First-principles data

We ran DFT (PBEsol) on trigonal InBNP (P3m1) (under biaxial strain of -1.6% in the (0001) plane) and found that its unit cell dimension a is 3.286 Å, its lattice parameter c is 5.705 Å, its density is 5.310 g/cm³, its avg. NN distance rNN is 1.804 Å, its shortest B–X distance (X in the first shell) is 1.532 Å and its d_max from B to its first coordination shell is 1.532 Å.